At the r2SCAN level, AgNi2Cl6 (C2/m) shows an E_form of -0.9 eV/atom. According to r2SCAN, Ba2NiCoO5 (C2) has a computed VBM–CBM gap of 1.0 eV. According to r2SCAN, CaAl2Si2-type BaCd2As2 has a mass density of 6.14 g/cm3, an E_hull (compound itself excluded from the hull) of -87 meV/atom and a cohesive energy (E_coh) of 2.79 eV/atom. At the HSE06 level, BaReO3 (Pm-3m) shows a computed VBM–CBM gap of 2.5 eV. At the r²SCAN+U level, Co5O4(AsO4)2 (P-1) shows a computed VBM–CBM gap of 0.2 eV. At the r²SCAN+U level, Cs3Cr2F12 (Cm) shows a volume per atom of 21 Å3/atom. At the r2SCAN level, YSiBO5 (P31) shows an E_form of -3.2 eV/atom. At the HSE06 level, HgIn2S4 (mercury indium sulfide) (I-42m) shows a computed VBM–CBM gap of 2.0 eV. As measured, HgIn2S4 (spinel, Fd-3m) has a band gap of 2.0 eV (300 K, direct, optical).